Compound & Case & Functional & Remark & Vertical level above valence band of 4H-SiC (charge -1 to -2) [eV] & Relaxation energy after the vertical transition (charge -1 to -2) [eV] & Vertical level above valence band of 4H-SiC (charge -2 to -1) [eV] & Relaxation energy after the vertical transition (charge -2 to -1) [eV] & Mass-weighted displacement ΔQ between the charge states (-1/-2) [amu^½ Å] \\
\hline
C_Si near the interface of SiO$_{2}$ with the polar (0001) and (000-1) faces of 4H-SiC & 2.3 Å from the C-face 4H-SiC (000-1) interface (interface 2) into the amorphous SiO$_{2}$, bonded to 4 O & hybrid DFT (HSE06) & one site in one model; a metastable level; includes a wider rearrangement of the stack; involves a charge that breaks a bond of the interface's own; not converged with the cell's size; this method missed its lab check & 2.95 & 0.46 & 1.77 & 0.72 & 2.3 \\